Calculated properties

r2SCAN with HSE06's shift run on amorphous Hf73Si27 oxynitride with 48% N (remark: a learned potential made the glass) finished: calculated optical band gap (Tauc) = 3.62 eV, index of refraction (n) for 633 nm light = 2.291